r2SCAN+U gives GdYBi22Cu8O48 (C2) an incompressibility of 61 GPa.
r²SCAN gives GaF2 (Pnma) a crystal density of 4.06 g/cm³, an energy relative to competing phases of 99 meV atom⁻¹ and a cohesive energy per atom of 3.97 eV atom⁻¹.
r²SCAN gives CsTiTa2S6 (11-24) (P63/mcm) (remark: perhaps lowered by a distortion) a surface energy of 0.3 J/m^2.
HSEsol gives Ag8Mg3PdSi4Se16 (P-4m2) (no spin) a calculated electronic band gap of 0.0 eV.
r²SCAN predicts that IrPd2Sb2Te (Pnma) has a heat of formation of -0.3 eV atom⁻¹.
r2SCAN+rVV10 predicts that RbLiO (Cmce) has a magnetic moment per atom of 0.0 μB per atom.
HSE06, as a correction to r2SCAN+rVV10 gives AlP (100) (Pbca) (against: water) a HSE06 ionization potential of 6.08 eV and an electron affinity χ calculated with HSE06 of 3.34 eV.
r2SCAN+rVV10 predicts that Pd4HgSb12 (110) (Im-3) has a surface energy of 0.8 J/m^2.
r²SCAN predicts that V2Tc (I4/mmm) has a crystal density of 8.25 g/cm³, an energy relative to competing phases of -13 meV atom⁻¹, a cohesive energy per atom of 5.59 eV atom⁻¹ and a DOS at the Fermi level of 0.43 per eV per atom.
r²SCAN gives the (100) surface of Ti7Ge16WO48 (P1) a surface energy of 0.6 J/m^2.
r2SCAN+rVV10 predicts that Tl2Sr3O4 (P-3m1) has a V/N of 19 Å³/atom.
r²SCAN gives Ti3Ir2C2 (R-3m) a magnetic moment per atom of 0.0 μB per atom.